Computed values

We ran r2SCAN+rVV10 on a C atom (in C9H23HfN3; bonded to 3 H and N; one of 3 alike) of the adsorbed product of the step O-Hf(NEtMe)3* + O → O-Hf(NEtMe)2(NMeCHMe)* + OH (earlier: Hf(NEtMe)4 binds at O-H and loses NEtMe as HNEtMe) on hydroxylated monoclinic HfO2(-111), with 2.3 terminal OH and 2.3 bridging OH per nm² (coverage 0.76 per nm²) (remark: the product may have lower forms) and found that its minimum C–H bond length is 1.09 Å, its maximum bond distance r_max(C–H) is 1.10 Å, its interatomic distance between bonded C and N atoms is 1.48 Å and its height z (z = 0 at the top heavy atom of the adsorbate-free surface) is 1.2 Å.